We ran PBEsol ΔSCF on r2SCAN+rVV10 geometries on a surface Hf atom (bonded to 6 O, and to N of the adsorbate; 3.0 Å below the adsorbate-free surface's top heavy atom) beside intact adsorbed Al(NMe2)3 on amorphous HfO2 with 6.7 OH per nm² (coverage 0.84 per nm²) (remark: its lab check passed, but had no case like this; one small patch, and a learned potential made the glass; at best metastable, as a reacted form is lower; less sure for a transition metal in a compound) and found that its core-level Hf 4f7/2 binding-energy shift (relative to the substrate's own line) is 0.32 eV.